First-principles data

With Boltzmann equation in r2SCAN+rVV10, we obtain for Cs3SbTe3 in R3m, no. 160 (temperature: 300) an average lattice thermal conductivity at 300 K (r2SCAN+rVV10) of 0.40 W/(m·K).

With Boltzmann equation in r2SCAN+rVV10, we obtain for chalcopyrite MgSiN2 (temperature: 300) an average lattice thermal conductivity at 300 K (r2SCAN+rVV10) of 64.8 W/(m·K), a lowest directional κL at 300 K (r2SCAN, phonon BTE) of 59.71 W/(m·K), a lattice thermal conductivity anisotropy ratio κ_max/κ_min at 300 K (BTE, r2SCAN) of 1.13, a mean ratio of phonon line width to phonon frequency at 300 K (DFT-BTE, r2SCAN) of 0.4 % and a ratio of coherence conductivity κc to total lattice thermal conductivity κL at 300 K (BTE with the r2SCAN functional) of 1 %. Measurements on MgSiN2 (Pna21) find a thermal conductivity of 23 W/(m K) (ceramic, 300 K).